Computed values

OH-terminated amorphous WO<sub>3</sub> (4.1 groups/nm², a model for natively oxidized W) compared to OH-terminated amorphous SiO<sub>2</sub> (4.1 groups/nm²), initial uptake of Hf(NO3)4 with no inhibitor, partial pressure of the precursor: 10 Pa | transition-state theory on ωB97M-V//r2SCAN+rVV10 (no better than guessing on published processes) (remark: r2SCAN+rVV10 missed its lab check on sticking probabilities; first steps on ideal surfaces, not a film's selectivity; one patch of a glass that a learned potential made; the limits are for a further step that takes 1 s or no time; the slab has a lower form; this approach missed its lab check on selectivity; uptake on oxidised W may be too high) | lower limit of log10 of the uptake rate on oxidised W over that on SiO2 (150 °C) 0.0 | upper limit of log10 of the uptake rate on oxidised W over that on SiO2 (150 °C) 1.1